Fe on Ga's site near the interface of amorphous SiO2 on amorphous InGaZnO4 (model 2), 4.1 Å into the amorphous InGaZnO4 from interface 1
functional: DFT-HSE06
remark: one site in one model; shallow levels aren't counted
lowest-formation-energy charge state with the Fermi level at the valence band edge of amorphous InGaZnO<sub>4</sub>: 1 e
stable charge q with the Fermi energy at the amorphous InGaZnO<sub>4</sub> conduction-band edge: 0.00 e

Sn on Ga's site with added H near the interface of amorphous Al2O3 on amorphous InGaZnO4, 0.6 Å into the amorphous InGaZnO4 from interface 1
functional: TASK
remark: one site in one model; shallow levels aren't counted; includes a wider rearrangement of the stack
lowest-formation-energy charge state with the Fermi level at the valence band edge of amorphous InGaZnO<sub>4</sub>: 2 e
stable charge q with the Fermi energy at the amorphous InGaZnO<sub>4</sub> conduction-band edge: 0.00 e